{"compound": "Co₂AuS₄ (cobalt gold sulfide)", "space_group": "I4₁/amd", "system": "neutral Au vacancy, 28-atom supercell", "method": "PBEsol", "near-Fermi-level density of states (DOS, window half-width ≈ 0.4 eV) [states/eV per atom]": 0.541}
{"compound": "V5Se4", "space_group": "I4/m", "system": "Sb substituting for V (12-fold site), 1 in 15", "method": "HSE12s", "near-Fermi-level density of states (DOS, window half-width ≈ 0.4 eV) [states/eV per atom]": 0.322}
{"compound": "Na₅NpO₆ (sodium neptunium oxide)", "space_group": "C2/m", "system": "neutral O vacancy (site 2 of 2), 36-atom supercell", "method": "PBEsol", "greatest distance moved by any host atom [Å]": 0.346}
{"compound": "intermetallic CaLaCuGa(110)", "space_group": "F4̄3m", "system": "5.1 Å thick layer", "method": "r2SCAN+SOC", "near-Fermi-level density of states (DOS, window half-width ≈ 0.2 eV) [states/eV per atom]": 0.776}
{"compound": "intermetallic RuIrPd(112̄0)", "space_group": "P3m1", "system": "4.1 Å thick layer", "method": "r2SCAN", "avg. NN distance rNN [Å]": 2.550, "film thickness t from the outermost nuclear positions [Å]": 2.731, "smallest interatomic separation [Å]": 2.409}
{"compound": "Cu₂ZnGeS₃Te", "space_group": "Cm", "system": "neutral Zn vacancy, 32-atom host supercell, chemical potentials taken from the elemental phases", "method": "PBEsol", "E_f [eV]": 1.46}
{"compound": "Ca₆SiGeO₂", "space_group": "Fm3̄m", "method": "r2SCAN", "ρ_calc [g/cc]": 2.963, "avg. NN distance rNN [Å]": 2.551, "lattice parameter a [Å]": 9.422, "average distance between Ge and its 12 nearest neighbours [Å]": 3.331, "average distance between Si and its 12 nearest neighbours [Å]": 3.331}
{"compound": "intermetallic InMn₂Rh₃", "space_group": "P4/mmm", "method": "v2-sregTM", "near-Fermi-level density of states (DOS, window half-width ≈ 0.4 eV) [states/eV per atom]": 0.648, "spin polarization P close to the Fermi level [%]": 60.28, "max. atomic spin moment ms [μ_B]": 3.617}
{"compound": "TaP (tantalum phosphide)", "space_group": "I4₁md", "system": "neutral N interstitial, phosphorus-rich, 36 atoms/cell", "method": "PBEsol", "E_f [eV]": 1.42}
{"compound": "SnSi₃C₂Ge₂", "space_group": "P3m1", "method": "PBEsol", "remark": "without LO-TO splitting", "ω_max(Γ) [cm⁻¹]": 719}
{"compound": "BeZn2Se2Te", "space_group": "P3m1", "system": "(11-20) surface, 8.0 Å film", "method": "HSE06", "avg. NN distance rNN [Å]": 2.332, "film thickness t from the outermost nuclear positions [Å]": 6.399, "smallest interatomic separation [Å]": 2.140}
{"compound": "PrZnSbO", "space_group": "P4/nmm", "method": "MS1", "max. atomic spin moment ms [μ_B]": 1.955}